First-principles data

At the r2SCAN+rVV10 level, a surface Rh atom (bonded to 9 Rh, and to O of the adsorbate; 0.1 Å above the adsorbate-free surface's top heavy atom; one of 2 alike) beside intact adsorbed RuO4 on clean Rh(111) (surface coverage 1.01 nm⁻²) (remark: partly dissociated, with a bond stretched by over 18%; at best metastable, as a reacted form is lower) shows a shortest bond length Rh-Rh of 2.66 Å, a longest bond length Rh-Rh of 2.74 Å and a bond length Rh-O (to the adsorbate) of 2.02 Å.
According to RPBE on r2SCAN geometries, Si on Ir's site at the antiphase boundary on (110) in IrAl (space group Pm-3m) (with a shift of 1/2[1-11], after sliding sideways from the ideal structure) (remark: not checked against measurements) has a segregation energy (on the site nearest the fault plane, negative if bound) of -1.083 eV.
At the r2SCAN+rVV10 level, BuOH adsorbed on α-cristobalite SiO2(101) with 2.4 OSiMe3 and 2.4 OH per nm² (not dissociated, surface concentration 0.61E14 cm-2) (remark: one of several forms of this termination) shows a shortest hydrogen bond (O-H···O, from the surface's H to the acceptor) of 1.68 Å and a largest change in C-O bond length on adsorption of 0.010 Å.
According to rev-vdW-DF2, Sn(NMe2)4 adsorbed on bare Co(0001) (coverage 0.68 per nm², intact) (remark: the same calculation in r2SCAN+rVV10 missed its lab check; at best metastable, as a reacted form is lower in r2SCAN+rVV10) has an adsorption energy (negative if bound) of -2.05 eV.
At the r2SCAN+rVV10 level, Si on B's site beside a vacancy of N in free-standing monolayer h-BN (remark: the conduction band edge is a weakly bound state; such values missed their lab check) shows a transition level below conduction band (+2/+1) of 6.79 eV, a transition level below conduction band (+1/0) of 4.58 eV and a transition level below conduction band (0/-1) of 0.95 eV.
At the DFT (r2SCAN) level, the 12 Ga atoms in amorphous In-Ga-Zn-O (In:Ga:Zn = 2:1:3) (defect-free, melt-quenched sample 1) (remark: not checked against measurements; a learned potential made the glass) shows a standard deviation over atoms of the initial-state Ga 1s shift of 0.14 eV, a lowest initial-state Ga 1s binding-energy shift (relative to their mean) of -0.18 eV and a highest initial-state Ga 1s binding-energy shift (relative to their mean) of 0.26 eV.
According to ωB97M-V//ωB97X-D3(BJ), the electron-attachment-induced cleavage of vapor-phase SiClBr2 into neutral SiClBr and the atomic bromine anion (remark: not checked against measurements) has a thermochemical threshold energy at 0 K of -1.26 eV.
At the r2SCAN+rVV10 level, the reaction [C2H3O2]* + RuCpEt(CO)2 → [C2H3O2]Ru(C5H5)Et(CO)* + CO (RuCpEt(CO)2 = dicarbonyl(cyclopentadienyl)(ethyl)ruthenium) at a full inhibitor layer of acetic acid (bound by AcOH + NH2* → C2H3O2* + NH3; 4.3 per nm²) on amorphous Si3N4, surface groups: 4.3 NH2/nm² + 4.3 NH/nm² (A = 1.16 nm² per cell) (remark: not checked against measurements; its edge-sharing tetrahedra may be unusually reactive; one patch of a glass that a learned potential made; the separated products may be too high; the slab has a lower form) shows a reaction energy (from the separated reactants to the separated products) of 1.31 eV.